First-principles data

optPBE-vdW gives a neutral Se vacancy (site 3 of 3) in Ge2SSe in P3m1 (48-atom cell, from the pure elements) (remark: doubtful: it includes the strain energy of another functional's geometry) a ΔE$_{f}$ of 2.0 eV. rVV10 gives In3GaSe2S2 in P3m1 a theoretical occupied-unoccupied gap of 0.173 eV.